First-principles data

CaNiSiGe2 (No. 107) by r²SCAN -> resistivity times mean free path, ρλ (along c) 17.58 10⁻¹⁶ Ω m²
LaCuGe3 (I4mm) by r²SCAN -> resistivity times mean free path, ρλ (along c) 44.13 10⁻¹⁶ Ω m²
ZrAuIn (P63mc) by r²SCAN -> resistivity times mean free path, ρλ (along c) 47.78 10⁻¹⁶ Ω m²
Ag2In (No. 160) by r²SCAN -> resistivity times mean free path, ρλ (along c) 10.26 10⁻¹⁶ Ω m²